At the TASK level, oxygen interstitial close to the amorphous Al₂O₃/amorphous SiO₂ interface (a-Al₂O₃ side, 4.7 Å from interface 1, nearest neighbors 2 Al and 1 O (q = +1), 3 Al (q = -2)) (remark: one site in one model; a metastable level in HSE06; includes a wider rearrangement of the stack; not converged with the cell's size; the same calculation in HSE06 missed its lab check) shows a 0/-1 trap level above the valence band edge of amorphous Al₂O₃ of 1.29 eV.